| Crystal | Method | Remark | Segregation energy referenced to the identical defect in bulk IrAl (negative values favor segregation) [eV] |
|---|---|---|---|
| transport of a substitutional Cr atom with an accompanying vacancy on the Al sublattice along the Σ3 (111)[1$\bar{1}$0] symmetric tilt grain boundary of CsCl-prototype IrAl | r2SCAN meta-GGA | not checked against measurements | 1.52 |